Calculated properties

Crystal	System	Functional	Remark	Ground-state IAO charge of O [e]
bilayer of a-Al₂O₃ on top of a-InGaZn₄O₇	O atom (bonded to 1 Al at 1.79 Å, 2 Zn at 1.93 to 1.97 Å and 1 Mg at 2.17 Å; bonded to the added Mg; 0.5 Å into the amorphous InGaZn4O7 from the interface) at Mg on Zn's site with added H (charge +1; 2.2 Å into the amorphous InGaZn4O7 from the interface) in a stack	DFT-HSE06	one small model of the interface	-1.19